r2SCAN gives RbNaCdSnS4 (I-4) a m_e* of 0.31 m₀.
optB88-vdW predicts that Cs2AlGaF8 (I4/mmm) has a m_e* of 0.60 m₀.
r2SCAN predicts that IrGaS (Pmn2_1) has a m_e* of 0.57 m₀.
MS1 gives SrCd2Br5Cl (Cm) a m_e* of 0.43 m₀.